{"formula": "KCaZrTaO6", "sg": "F-43m", "xc": "WC", "remark": "doubtful", "harmonic average of the effective mass of holes over crystal directions [m_0]": 1.396}
{"formula": "InAl4P5", "sg": "R3m", "case": "-0.5% uniaxial strain along [0001]", "xc": "DFT (PBE)", "harmonic average of the effective mass of holes over crystal directions [m_0]": 0.391}